In₂HfY (P4/mmm); HSE06; calculated band gap Eg 0.0 eV
VNbW₂Te₈ (Imm2); r²SCAN+rVV10; mean atomic volume 26 Å3/atom